monoclinic In3GaP4 (Cm) by PBEsol → mean distance from the P site to its 4 nearest neighbours 2.500 Å
monoclinic TaNb3P4 (Pm) by PBE → mean distance from the P site to its 4 nearest neighbours 2.501 Å
monoclinic Ga2Al2N3P (Pm) by PBEsol → mean distance from the P site to its 4 nearest neighbours 2.253 Å
monoclinic In8N7P (Cm) by PBE → mean distance from the P site to its 4 nearest neighbours 2.462 Å
In3AlP4 (Cm) by PBEsol → mean distance from the P site to its 4 nearest neighbours 2.501 Å
monoclinic InGa2Al3P6 (Cm) by PBEsol → mean distance from the P site to its 4 nearest neighbours 2.394 Å
monoclinic InGaP2 (Cm) by PBE → mean distance from the P site to its 4 nearest neighbours 2.485 Å
AlGa3P4 (Cm) by LDA → mean distance from the P site to its 4 nearest neighbours 2.342 Å
monoclinic Ga5AlPSb5 (Cm) by PBE → mean distance from the P site to its 4 nearest neighbours 2.488 Å
monoclinic InAl2AsP2 (Cm) by PBEsol → mean distance from the P site to its 4 nearest neighbours 2.436 Å
In7AlP6Sb2 (Pm) by r2SCAN → mean distance from the P site to its 4 nearest neighbours 2.565 Å
monoclinic In3Al2P4Sb (Cm) by PBEsol → mean distance from the P site to its 4 nearest neighbours 2.500 Å
monoclinic InGaAlP3 (Cm) by PBE → mean distance from the P site to its 4 nearest neighbours 2.451 Å
monoclinic Al3Ga3As4P2 (Cm) by PBE → mean distance from the P site to its 4 nearest neighbours 2.400 Å
InGaAl2P4 (Cm) by PBEsol → mean distance from the P site to its 4 nearest neighbours 2.410 Å
GaAlP2 (Cm) by r2SCAN → mean distance from the P site to its 4 nearest neighbours 2.366 Å